{"compound": "gas-phase electron-impact dissociative ionization e + ScCl3(OH2) → ScCl3⁺ + H2O + 2e", "method": "ωB97M-V//ωB97X-D3(BJ)", "remark": "not checked against measurements", "thermochemical threshold energy at 0 K [eV]": 12.16}
{"compound": "amorphous InGaZnO4", "system": "In atom (with a share of the trapped electrons; neighbours O at 2.08, 2.13 and 2.15 Å; nearest metal Ga at 2.66 Å; 4.68 Å from the defect) at interstitial H (charge -1; as a hydroxyl; nearest metals Zn at 2.4 Å, Zn at 2.4 Å, Zn at 2.5 Å, In at 2.7 Å and Ga at 2.8 Å)", "method": "r²SCAN ΔSCF", "remark": "not checked against measurements; a learned potential made the glass; metals trap two of the electrons, and in HSE06 such forms are almost never as stable as charge +1; includes a lasting rearrangement of the glass; without the cell's charged background, about 0.2 eV higher per unit of positive charge", "core-level In 3d binding-energy shift (relative to its element's mean in the defect-free film) [eV]": -0.24}
{"compound": "transition state for diffusion of H into the Si-terminated tetragonal MoSi2(112) surface", "system": "hydrogen coverage 1.2 nm⁻², connecting the most favorable sites on the surface and at most 2.15 Å beneath it", "method": "rev-vdW-DF2", "vibrational frequency of H in the fixed host (lower of two modes across the path) [cm⁻¹]": 623, "vibrational frequency of H in the fixed host (higher of two modes across the path) [cm⁻¹]": 1884}
{"compound": "thermal ALD cycle Mo(CO)6 / purge / CH3CH2OH / purge for Mo on Mo(110)", "system": "doses: 10 Pa for 2 s then 100 Pa for 10 s, with 5 s purges", "method": "a mean-field microkinetic model on rev-vdW-DF2 (worse than guessing on published processes)", "remark": "this model missed its lab check; the model has no sink for the precursor's carbon, so any that stays limits growth; saturation is unsure, as dense layers rebuild the surface; unlimited, CVD-like growth from an endless supply of gas, with solid C favoured; not yet steady", "net Mo growth per cycle (200 °C) [atoms/nm²]": 0.98}
{"compound": "zinc blende GaAs", "space_group": "F-43m", "system": "H at an interstitial site, lowest-energy configuration for each charge state", "method": "r2SCAN meta-GGA", "lowest principal value of the elastic dipole (positive if it expands the crystal) (charge -1, Fermi level at the valence band top) [eV]": 0.6, "middle principal value of the elastic dipole (positive if it expands the crystal) (charge -1, Fermi level at the valence band top) [eV]": 1.8, "highest principal value of the elastic dipole (positive if it expands the crystal) (charge -1, Fermi level at the valence band top) [eV]": 1.8}
{"compound": "monoclinic HfO2", "space_group": "P21/c", "system": "C on O's site next to a vacancy of O, charge -2, on the O site with 4 Hf at 2.14 to 2.25 Å, atom: C with 4 Hf at 2.08 to 2.15 Å and 1 O at 2.63 Å, part of the defect", "method": "r²SCAN ΔSCF", "remark": "such values missed their lab check; less sure, as charge may have moved towards the hole", "core-level C 1s binding-energy shift (relative to interstitial C at charge +4) [eV]": -12.33, "final-state (screening) part of the C 1s shift (relative to interstitial C at charge +4) [eV]": -1.58}
{"compound": "IrH(PF3)2* decomposition to IrH(PF3)* + PF3* on an Si-terminated IrSi(011) slab with axes labelled so that b < a < c", "method": "optB88-vdW//rev-vdW-DF2", "remark": "the same calculation in rev-vdW-DF2 missed its lab check", "activation barrier from the adsorbed reactant [eV]": 1.14}
{"compound": "an O vacancy near the interface of HfO2/SiO2 on Si(110)", "system": "0.9 Å into the amorphous HfO2 from interface 2, the first interface of SiO2 with HfO2, at a site bonded to 3 Hf", "method": "HSE06 hybrid DFT", "remark": "one site in one model", "net spin moment (charge state 0) [μB]": 0.00, "shortest distance across the vacancy, Hf-Hf (charge state 0) [Å]": 3.31}
{"compound": "clean (110) facet of W", "system": "reaction MoCl5 → MoCl4* + Cl* at a full inhibitor layer of iodoethane (bound by EtI → C2H4* + I* + ½ H2; 2.7 per nm²), less one molecule per cell,, A = 1.48 nm² per cell", "method": "optB88-vdW//r²SCAN+rVV10", "remark": "not checked against measurements; its electronic state is in doubt; the inhibitors move aside, over an unknown barrier; the reference layer relaxed to a lower form", "reaction energy (from the separated reactants to the adsorbed products) [eV]": -5.30}
{"compound": "gaseous GaH2(NEtMe)⁻", "system": "doublet, anion of: (ethylmethylamido)dihydridogallium", "method": "ωB97X-D3(BJ)", "remark": "the ion is at best metastable", "Ga-H distance (center to ligand) [Å]": 1.618, "Ga-N distance [Å]": 1.933, "H-Ga-H angle [degrees]": 115, "smallest H-Ga-N angle [degrees]": 107, "largest H-Ga-N angle [degrees]": 108}
{"compound": "Ta,N-codoped polar orthorhombic HfO2 (Pca2₁) with Ta on 3.12% of cation sites and N on 1.56% of anion sites", "system": "σ = 0, one Hf31TaO63N SQS supercell, coherent polarization reversal with polar/spacer layer exchange", "method": "DFT-LDA", "remark": "the same calculation in r2SCAN+rVV10 missed its lab check; another path to the same state is lower; real films switch at far lower fields", "intrinsic coercive field from the path's steepest slope (forward) [MV/cm]": 20.9, "intrinsic coercive field from the path's steepest slope (backward) [MV/cm]": 20.9}
{"compound": "aqueous [Ir(OH)3(H2O)3]", "system": "octahedral, singlet", "method": "B3LYP-D4/C-PCM with 12 explicit outer waters", "mean bond length from Ir to hydroxide [Å]": 2.043, "mean bond length from Ir to water [Å]": 2.109, "mean number of hydrogen bonds donated to the outer waters": 7.7, "mean number of hydrogen bonds accepted from the outer waters": 6.7}